## dissociative electron ionisation of an isolated AsOF₂ molecule giving neutral AsOF, F⁺ and 2 outgoing electrons
CCSD(T)//ωB97X-D3(BJ) results
remark: not checked against measurements
thermochemical threshold E_th(0 K): 19.69 eV

## the aqueous oxidation of the Ge-Si bond of GeH2(OH)-SiH3 (a cluster model of SiGe) by HO2⁻, 3 further explicit waters, etchant at 1 mol/L, multistep oxidation
PBE0-D3(BJ)/SMD//B3LYP-D4 results
remark: this method missed its lab check; ωB97M-V's barriers for Ge and SiGe are far above those from measured etch rates
maximum Gibbs energy rise from the reactants or any minimum to a later transition state at 25 °C: 28.7 kJ mol⁻¹
per-bond log10 TST rate (rate in s⁻¹) for 1 M etchant at T = 25 °C: 7.8

## rock salt AlN with Ca on 16.7% of the cation sites and Hf on 16.7% of the cation sites, stress-free, one quasi-random Al32Ca8Hf8N48 cell
DFT (LDA) results
remark: the same calculation in HSE06 missed its lab check
calculated bandgap energy (counting any defect levels): 1.35 eV

## the second intermediate in the aqueous cleavage of the Ge-Ge bond of Ge(GeH3)F2-GeH3 (a cluster model of germanium) by OH⁻, 3 further explicit waters, etchant at 1 mol/L, associative path; at this point: with the bond broken and a new group on the center
B3LYP-D4/C-PCM results
Ge–Ge distance to the leaving group: 4.372 Å
Ge-O bond length (entering group): 1.790 Å
angle between the newly formed bond and the leaving-group bond: 46 degrees

## AlN (wurtzite), Mg content 8.33% and Ti content 8.33% of cation sites, zero pressure, one Al₄₀Mg₄Ti₄N₄₈ SQS
DFT-r2SCAN results
remark: the same calculation in r2SCAN+rVV10 missed its lab check
basal-plane high-frequency permittivity ε_∞,11, 3 ∥ c: 4.56
high-frequency dielectric constant parallel to the c axis: 4.88

## CdS [P63mc], Zn on Cd's site at the I2 stacking fault on (0001), charge 0
DFT-r2SCAN results
remark: not checked against measurements
E_seg at the site nearest the fault plane, negative for binding: -0.002 eV
ΔE_seg (most favorable site near the fault, negative = segregation favored): -0.005 eV
Δγ per 1% of sites (dilute random solution estimate): -0.3 mJ/m²

## aluminum antimonide, Al-site Hf (Hf(Al))
r2SCAN+rVV10 with HSE06 band edges + a polaron self-interaction correction results
remark: spin-orbit coupling matters here, and is left out; less sure for a partly filled d or f shell; a charge may not be stable; this method missed its lab check
(1+/0) level relative to the valence band maximum: 1.11 eV
(1+/0) level's depth below the conduction band minimum: 0.65 eV

## polar orthorhombic (Pca21) Hf₀.₅Zr₀.₅O₂ with Ga on 6.25% of the cation sites and compensating vacancies on 1.56% of the O sites, film orientation (111), biaxial strain +1%, one Hf₁₅Zr₁₅Ga₂O₆₃ SQS, switching path: uniform, via tetragonal
HSE06 on r2SCAN+rVV10 geometries results
remark: not checked against measurements; the tetragonal structure is distorted
polarization reversal barrier: 39.0 meV per formula unit

## interstitial H in amorphous InGaZnO4, 168-atom sample no. 1
DFT-HSE06 results
remark: a learned potential made the glass; not checked against measurements; the RPA puts such levels lower in energy
depth of the (+1/-1) level below the conduction band edge with each charge state at its most stable site and only the hydride counted at -1: -0.80 eV
E_CBM − ε(+1/-1), each charge state in its own ground-state site: -0.48 eV

## Ru₂Al₃ [I4/mmm], atomic site-swapping disorder, LRO parameter 0.75, ordered = 1, random = 0
DFT-PBEsol results
closest Ru···Ru contact: 2.52 Å
shortest Ru–Al distance: 2.40 Å
closest Al···Al contact: 2.55 Å

## monoclinic P21/c ZrO₂ with 3.12% cation-site Mg doping and 1.56% of O sites vacant for charge compensation, polar-phase (111) in-plane lattice, ε_∥ = -1%, this phase in its lowest-energy epitaxial orientation, single quasirandom Zr₃₁MgO₆₃ supercell
DFT-PBEsol results
remark: not checked against measurements; the monoclinic phase is strongly distorted
⟨ε^S⟩, static relative permittivity: 26.1
ε_zz(0) at fixed strain, z along the film normal, long axis ≈55° and twofold axis ≈55° from z, z within its acute angle: 24.7
average ion-clamped dielectric constant ε_∞: 5.24
smallest principal component of the clamped static dielectric tensor: 18.7
intermediate principal value of the clamped static dielectric tensor: 24.8
ε_max^S (static, largest principal value): 34.8

## HZO [Cmmm], Hf-site Sc (Sc(Hf))
DD-RSH-CAM results
remark: a lower state may be missing; this method missed its lab check on levels
300 K emission peak width (FWHM) for capture of a CBM electron by the 0 charge state: 0.78 eV

## otherwise hydrogen-covered 4H-SiC(0001), reaction SiHCl3(g) → SiHCl2* + Cl* (dissociative adsorption) at two neighbouring top atoms (bare Si and bare Si), cell cross-section 0.98 nm² parallel to the surface
r2SCAN+rVV10 results
r(Si-Si), bond formed, in the product geometry: 2.46 Å
r(Cl-Si), bond formed, in the product geometry: 2.07 Å

## excess hydrogen atom in a-Ta₅₀N₃₂O₁₈, averaged over supercells, no ZPE correction
PBEsol on rescaled r2SCAN geometries results
remark: not checked against measurements; a learned potential made the glass
dissolution energy per atom from gaseous H₂ at the most stable site: -0.65 eV

## the reaction 3 Ir(EtCp)(cod)(g) + 10 SiH3Cl(g) → Ir3Si5(s) + 3 cyclo[C(CHCH3)CHCHCHCH](g) + 3 CHCCCH(g) + 5 SiCl2(g) + 6 C2H2(g) + 51/2 H2(g), cod: 1,5-cyclooctadiene
ωB97M-V with measured sublimation enthalpies and rev-vdW-DF2's formation energy of the solid results
remark: this method missed its lab check
298 K reaction enthalpy: 32.18 eV

## Br⁻ formation from gaseous BBr₃ by electron-induced ion-pair dissociation, leaving BBr₂⁺
r2SCAN-D4//ωB97X-D3(BJ) results
remark: not checked against measurements
thermochemical threshold E_th(0 K): 8.04 eV

## BH₂/Ru(101̄1)
rev-vdW-DF2 results
d(B_ads–Ru_surf), shortest: 2.12 Å
d(H_ads–Ru_surf), shortest: 1.82 Å
longest intra-adsorbate B-H bond length: 1.35 Å

## CH₃N(CH)CHCHN(CH₂)CH₂* -> CH₃N(C)CHCHN(CH₂)CH₂* + H* on δ-Ni₂Si(100) with Ni termination, in the b < a < c setting
harmonic transition-state theory on r2SCAN+rVV10//rev-vdW-DF2 results
remark: the same calculation in rev-vdW-DF2 missed its lab check on barriers
log₁₀ of the forward rate constant k_f (s⁻¹) at 200 °C: 4.9
log₁₀ of the forward rate constant k_f (s⁻¹) at 300 °C: 6.3
log₁₀ of the forward rate constant k_f (s⁻¹) at 400 °C: 7.4
log10 of the backward rate constant in site⁻¹ s⁻¹ at 300 °C and unit coverages: 7.7

## hydroxyl-covered monoclinic HfO₂(1̄11) with OH densities of 2.3 nm⁻² (terminal) and 2.3 nm⁻² (bridging), C atom (in C11H13Hf; bonded to H, 2 C and Hf; one of 10 alike) of the adsorbed product of the step O-H* + HfCp2Me2 → O-Hf(C5H5)2Me* + CH4, adsorbed at an areal density of 0.76/nm²
HSE06 ΔSCF on r2SCAN+rVV10 geometries results
remark: not checked against measurements; the product may have lower forms
core-level C 1s binding-energy shift (relative to C bonded to H, 2 C and Hf in gaseous HfCp2Me2): -0.49 eV

## exchange reaction NbBr₅(g) + AlH(CH₃)₂(g) → NbHBr₄(g) + Al(CH₃)₂Br(g)
ωB97M-V//ωB97X-D3(BJ) results
remark: not checked against measurements
ΔH_rxn at 298 K: -85.6 kJ mol⁻¹
reaction Gibbs energy Δ_rG at 100 °C and 1 bar: -90.3 kJ mol⁻¹
reaction Gibbs energy Δ_rG at 200 °C and 1 bar: -91.6 kJ mol⁻¹
reaction Gibbs energy Δ_rG at 300 °C and 1 bar: -92.8 kJ mol⁻¹
reaction Gibbs energy Δ_rG at 400 °C and 1 bar: -94.0 kJ mol⁻¹

## an adatom of O on free-standing monolayer 1T-PtS2
rev-vdW-DF2 results
remark: not checked against measurements
binding energy of the free neutral atom to the sheet (positive if bound): 4.08 eV

## fourth transition state in the aqueous cleavage of the Si-O bond of SiF2-O in the ring SiF2O(SiH2O)3 (a cluster model of SiO2) by acid hydrolysis with H3O⁺, 3 further explicit waters, etchant at 1 mol/L, associative path; at this point: Si-O breaks
B3LYP-D4/C-PCM results
length of the Si–O bond to the leaving group: 2.236 Å
abs(ν_imag): 151 cm-1

## clean tungsten (110) surface, reaction MoOF4 → MoF4* + O* at a full inhibitor layer of acetic acid (bound by AcOH → C2H3O2* + ½ H2; 7.4 per nm²), less one molecule per cell,, supercell area 1.48 nm², p_gas = 10 Pa
transition-state theory on rev-vdW-DF2//r2SCAN+rVV10 results
remark: not checked against measurements; the inhibitors move aside, over an unknown barrier; with estimated vibrations
Arrhenius E_a of the reaction from the adsorbed state at 400 °C: 0.08 eV
decadic logarithm of the rate coefficient in s⁻¹ for reaction out of the adsorbed state at 400 °C: 12.7
log10 of the reverse rate constant in s⁻¹ at 400 °C: 9.5
log10 of the forward turnover frequency in s⁻¹ at 400 °C, neglecting the reverse reaction: 4.1

## Sc(C5H5)2Cl* + AlH₃* → Sc(C5H5)2* + AlH₃Cl* on Al₃Sc(111) (Al/Sc-terminated)
optB88-vdW//rev-vdW-DF2 results
remark: this method puts whole depositions too far uphill
ΔE_r (each adsorbed species calculated separately): 0.45 eV